DFT results

- Au6Sn2Sb (C2/m): r2SCAN meta-GGA σ_abs/V for a small spherical nanoparticle in water at λ = 400–700 nm 12 μm²/μm³, σ_abs/V for a small spherical nanoparticle in water at λ = 700–1350 nm 2.7 μm²/μm³
- monoclinic W₂As₃ (P2₁/m): r2SCAN meta-GGA σ_abs/V for a small spherical nanoparticle in water at λ = 400–700 nm 10 μm²/μm³, σ_abs/V for a small spherical nanoparticle in water at λ = 700–1350 nm 5.0 μm²/μm³
- hexagonal Mn₃Sn₂Ge (P6/mmm): r2SCAN meta-GGA σ_abs/V for a small spherical nanoparticle in water at λ = 400–700 nm 18 μm²/μm³, σ_abs/V for a small spherical nanoparticle in water at λ = 700–1350 nm 5.5 μm²/μm³
- orthorhombic SrNiZn₂ (Cmcm): r2SCAN meta-GGA σ_abs/V for a small spherical nanoparticle in water at λ = 400–700 nm 26 μm²/μm³, σ_abs/V for a small spherical nanoparticle in water at λ = 700–1350 nm 6.5 μm²/μm³
- La4RhIr2 (C2/m): r2SCAN meta-GGA σ_abs/V for a small spherical nanoparticle in water at λ = 400–700 nm 13 μm²/μm³, σ_abs/V for a small spherical nanoparticle in water at λ = 700–1350 nm 6.4 μm²/μm³
- orthorhombic Cu₂Se₃ (Fdd2): r2SCAN meta-GGA σ_abs/V for a small spherical nanoparticle in water at λ = 400–700 nm 15 μm²/μm³, σ_abs/V for a small spherical nanoparticle in water at λ = 700–1350 nm 7.1 μm²/μm³
- cubic Mg₈Ni₄B (Fd3̄m): r2SCAN meta-GGA σ_abs/V for a small spherical nanoparticle in water at λ = 400–700 nm 14 μm²/μm³, σ_abs/V for a small spherical nanoparticle in water at λ = 700–1350 nm 4.0 μm²/μm³
- tetragonal FeCo₂NiN (P4/mmm): r2SCAN meta-GGA σ_abs/V for a small spherical nanoparticle in water at λ = 400–700 nm 15 μm²/μm³, σ_abs/V for a small spherical nanoparticle in water at λ = 700–1350 nm 5.3 μm²/μm³
- BaRuGe3 (I4mm): r2SCAN meta-GGA σ_abs/V for a small spherical nanoparticle in water at λ = 400–700 nm 20 μm²/μm³, σ_abs/V for a small spherical nanoparticle in water at λ = 700–1350 nm 4.4 μm²/μm³
- tetragonal ZrCuGeP (P4/nmm): r2SCAN meta-GGA σ_abs/V for a small spherical nanoparticle in water at λ = 400–700 nm 11 μm²/μm³, σ_abs/V for a small spherical nanoparticle in water at λ = 700–1350 nm 4.6 μm²/μm³
- orthorhombic Hf₂RuRh (Pmma): r2SCAN meta-GGA σ_abs/V for a small spherical nanoparticle in water at λ = 400–700 nm 14 μm²/μm³, σ_abs/V for a small spherical nanoparticle in water at λ = 700–1350 nm 7.6 μm²/μm³
- monoclinic Mg₂RhIr (Cm): r2SCAN meta-GGA σ_abs/V for a small spherical nanoparticle in water at λ = 400–700 nm 12 μm²/μm³, σ_abs/V for a small spherical nanoparticle in water at λ = 700–1350 nm 4.1 μm²/μm³
- orthorhombic Mg₅TaPt₆ (Cmmm): r2SCAN meta-GGA σ_abs/V for a small spherical nanoparticle in water at λ = 400–700 nm 17 μm²/μm³, σ_abs/V for a small spherical nanoparticle in water at λ = 700–1350 nm 5.1 μm²/μm³
- orthorhombic LaInGe (Cmcm): r2SCAN meta-GGA σ_abs/V for a small spherical nanoparticle in water at λ = 400–700 nm 13 μm²/μm³, σ_abs/V for a small spherical nanoparticle in water at λ = 700–1350 nm 4.8 μm²/μm³
- ScO (P63/m): r2SCAN meta-GGA σ_abs/V for a small spherical nanoparticle in water at λ = 400–700 nm 27 μm²/μm³, σ_abs/V for a small spherical nanoparticle in water at λ = 700–1350 nm 11 μm²/μm³
- orthorhombic IrSb₂ (Pnnm): r2SCAN meta-GGA σ_abs/V for a small spherical nanoparticle in water at λ = 400–700 nm 6.5 μm²/μm³, σ_abs/V for a small spherical nanoparticle in water at λ = 700–1350 nm 4.9 μm²/μm³